Compound	Space group	System	Theory	ΔHf [eV/atom]	observed
GdThTe6	Amm2	-	DFT (r2SCAN)	-1.09	-
Y17Zr6MoO36	P1	-	DFT (r2SCAN)	-3.62	-
Ga2Ca3P4	C2/c	-	r²SCAN+rVV10	-1.05	-
alpha-BiBO	-	-	r²SCANh	-2.31	-
Zn3HgS4	Pmn2_1	-	r²SCAN+rVV10	-0.78	-
pyrite-type MgSe2	-	-	r²SCAN+rVV10	-1.00	-
Cd2Cs2O3	P2_1/c	-	DFT (r2SCAN)	-1.24	-
Cu7Ni3	C2/m	-	DFT (r2SCAN)	0.04	-
Al3Rh4Li	I4/mmm	-	DFT (r2SCAN)	-0.99	-
GaBa2HP4O14	P-1	-	r²SCAN+rVV10	-2.65	-
ErAl2	Fd-3m	-	DFT (r2SCAN)	-0.58	-
GaNdSi2O7	P2_1/c	-	r²SCAN+rVV10	-3.08	-
AgIrSc2	Fm-3m	-	r²SCAN+rVV10	-0.69	-
rock-salt InSb	Fm-3m	-	r²SCAN+rVV10	-0.06	InSb (zincblende, F-43m): formation enthalpy = -30.5 kJ/mol (300 K)
Zn7MgAg16Si8Se32	I-4	-	r²SCANh	-0.54	-
MgDyRbSe3	Cmcm	-	DFT (r2SCAN)	-1.82	-
VTa8Zn7O28	P1	-	DFT (r2SCAN)	-2.60	-
Sm2Te5	Cmcm	-	r²SCAN+rVV10	-1.29	-
Hf3AlN2	P6_3/mmc	-	DFT (PBEsol)	-1.40	-
MoAl11Sr8O24Se2	P1	-	DFT (r2SCAN)	-3.10	-
Ga2Au5	Pnma	-	DFT (r2SCAN)	-0.11	-
Tm4Zr3O12	P-1	-	r²SCAN+rVV10	-3.98	-
RhSr2	P-3m1	-	DFT (r2SCAN)	-0.07	-
SiTe (silicon monotelluride)	Cmc2_1	-	DFT (r2SCAN)	-0.03	-
CeCu2In	Fm-3m	-	DFT (r2SCAN)	-0.29	-
Ca3Ga2Ge3O12	Ia-3d	-	DFT (r2SCAN)	-2.47	-
Ru2MgSb	Fm-3m	-	r²SCAN+rVV10	-0.24	-
Sn7Ni2Nd3	Cmmm	-	DFT (r2SCAN)	-0.61	-
double perovskite BiLuSr2O6	-	nonmagnetic calculation	DFT (r2SCAN)	-2.67	-
As2Te2S	R-3m	-	rev-vdW-DF2	-0.07	-
Co6Si2B	P-62m	-	DFT (r2SCAN)	-0.24	-
Cs2TeO4	Pnma	-	HSE06+D3	-1.48	-